Simulation summary

Formula; Symmetry; Case; Theory; Remark; Result; measured
Ca4PrO(BO3)3; Cm; -; r2SCAN+D3; -; formation energy -3.23 eV/atom; -
L12 FeNi₃; Pm3̄m; -; vdW-DF3-opt2; -; magnetic moment 1.19 μB/atom; saturation moment per atom = 1.2 μB (Cu3Au type, ordered, approximate)
NASICON-type RbTi₂(PO₄)₃; -; -; LDA, Reuss's bound, as under hydrostatic pressure; -; bulk modulus 125 GPa; bulk modulus = 104 GPa (R-3c, single crystal, high-pressure single-crystal XRD)
Li2GeO3; Cmc21; on the r2SCAN structure; hybrid DFT (HSE06); on the structure from r²SCAN; electronic permittivity 2.77; -